Calculated properties

compound	symmetry	system	method	remark	result
amorphous Ga-Zn mixed oxide with a molar Ga-to-Zn ratio of 2:1	-	O atom (of a hydroxyl; neighbours Ga at 1.90 Å (which has 4 O), Zn at 2.11 Å (5 O), Zn at 2.14 Å (5 O); H at 1.000 Å; 1.0 Å from the defect) at interstitial H (charge +1; as a hydroxyl; nearest metals Ga at 2.3 Å, Zn at 2.4 Å, Ga at 2.5 Å, Ga at 2.5 Å and Zn at 2.6 Å)	r2SCAN with half a core hole	such values missed their lab check; a learned potential made the glass	defect-induced shift of the same atom's O K-edge onset 2.12 eV; O K-edge XANES centroid shift (same atom, with defect minus without) 1.03 eV
heavily doped SiGe (F-43m) with 3.12% substitution of Ge by Se ([Se] = 7.3×10²⁰ cm⁻³)	-	chemically ordered alloy, periodic neutral impurities, r2SCAN lattice of the undoped host, spin-orbit coupling neglected	TASK on r2SCAN geometries	not checked against measurements; its carriers are neither clearly free nor bound	calculated ⟨E⟩ − Ev of the impurity band in the bandgap 1.01 eV; calculated in-gap impurity band minimum (energy above the VBM) 0.53 eV; calculated in-gap impurity band maximum above the valence band edge 1.20 eV; fractional occupation of the impurity band in the band gap 95 %; weight of the in-gap impurity states on the Se site 14 %; percentage of the dopant-induced band in the gap residing on the atoms next to selenium 38 %
amorphous 1:4:1 indium-gallium-zinc oxide	-	In atom (bonded to 6 O; 3.72 Å from the defect) at interstitial H (charge -1; as H on metal; nearest metals In at 1.8 Å, In at 3.0 Å, Ga at 3.1 Å, Ga at 3.2 Å and Ga at 3.2 Å)	LAK on r2SCAN geometries	such values missed their lab check, which had only other elements; a learned potential made the glass; usually not the lowest form at this charge; includes a lasting rearrangement of the glass	C_Q(¹¹⁵In) -134 MHz
c-[CCHCH(O)CHCH]* + O* → c-[CCCHCH(O)CH]* + OH* on Ir(100)	-	-	rev-vdW-DF2	not checked against measurements	ΔrE for separately adsorbed species -0.11 eV
Mo1 P1	No. 187	C at an interstitial site, alternative low-energy site, C coordinated by 1 P and 3 Mo, 0.95 Å from the nearest ideal P position, with host P displaced off-lattice	r2SCAN	not checked against measurements	energy above the r2SCAN ground-state configuration (C coordinated by 3 Mo and 6 P, ZPE not included) 0.02 eV
elementary step Al(CH3)2* → Al(CH3)* + CH3* on RhAl(110) (Al/Rh termination) precovered with 8.9 C per nm²	-	surface cell area 1.01 nm²	r2SCAN+rVV10//rev-vdW-DF2	this method puts whole depositions too far uphill; the surface itself rearranges; the layer rearranges into a lower form than its reference; the layer has a lower arrangement that the search missed; may include a further rebuilding of the surface; the layer is metastable	ΔrE for separately adsorbed species -0.43 eV
reaction SiF3(OAc)(g) + e⁻ → SiF3⁺(g) + OAc(g) + 2e⁻	-	-	CCSD(T)//ωB97X-D3(BJ)	not checked against measurements	thermochemical threshold Eth(0 K) 14.57 eV
amorphous 1:1:4 indium-gallium-zinc oxide	-	O atom (bonded to 4 Zn; 3.53 Å from the defect) at an O vacancy (charge +2; the missing O was bonded to 4 Zn; nearest metals Zn at 1.9 Å, Zn at 2.0 Å, Zn at 2.2 Å, Zn at 2.5 Å and Zn at 3.4 Å)	r2SCAN	not checked against measurements; a learned potential made the glass; includes a lasting rearrangement of the glass; without the cell's charged background, about 0.2 eV higher per unit of positive charge; with the core hole its sign may differ	initial-state O 1s core-level binding energy shift relative to the O average in the defect-free film -0.03 eV; initial-state O 1s core-level binding energy shift relative to the same atom in the defect-free structure -0.09 eV